Calculated properties

compound & case & theory & remark & thermodynamic threshold energy at 0 K [eV] \\
\hline
gas-phase dissociative electron attachment e⁻ + GeH2(OMe) → GeH(OMe) + H⁻ & - & r2SCAN-D4//ωB97X-D3(BJ) & not checked against measurements & 1.21 \\
the gas-phase ion-pair formation e⁻ + Mo(CO)4(PF3) → Mo(CO)3(PF3)⁻ + CO⁺ + e⁻ & - & ωB97M-V//ωB97X-D3(BJ) & not checked against measurements & 14.03 \\
the gas-phase ion-pair formation e⁻ + IrOCl → IrCl⁺ + O⁻ + e⁻ & - & CCSD(T)//ωB97X-D3(BJ) & not checked against measurements; some of this molecule's thresholds have a large triples correction; spin-contaminated & 13.13 \\
gas-phase negative ion formation via e⁻ + MnBr(CO) → Mn(CO)⁻ + Br & - & B2GP-PLYP-D3(BJ)//ωB97X-D3(BJ) & not checked against measurements; spin-contaminated & 3.13 \\
the gas-phase dissociative ionization e⁻ + BMe2(OH2) → BMe2⁺ + H2O + 2 e⁻ & - & CCSD(T)//ωB97X-D3(BJ) & not checked against measurements & 6.25 \\
gas-phase dissociative electron attachment e⁻ + OiPr → Me2CO + H⁻ & parent molecule: isopropoxyl radical & PBE0-D3(BJ)//ωB97X-D3(BJ) & not checked against measurements & -0.05 \\
formation of a rearranged IrS$_{2}$⁺ ion via e⁻ + IrS$_{3}$ → IrS$_{2}$⁺ + S + 2e⁻ in the gas phase & - & ωB97M-V//ωB97X-D3(BJ) & not checked against measurements; unsure, as CCSD(T) disagrees; spin-contaminated; a ground state's spin is unsure & 12.14 \\
gas-phase electron-impact dissociative ionization CoCl$_{2}$(C$_{2}$H$_{4}$) + e⁻ → C$_{2}$H$_{4}$⁺ + CoCl$_{2}$ + 2e⁻ & - & ωB97M-V//ωB97X-D3(BJ) & not checked against measurements & 10.76 \\